Computed values

1. Cs₃TaS₂Se₂ (space group No. 42): DFT (PBEsol) ε(0) 7.3
2. NaInSnF₆ (space group No. 149): DFT (r2SCAN) ε(0) 9.4
3. CsK₂I₃ (space group No. 164): DFT (PBEsol) ε(0) 5.5
4. YCuSe₂ (space group No. 10): DFT (PBEsol) (remark: doubtful) ε(0) 17.6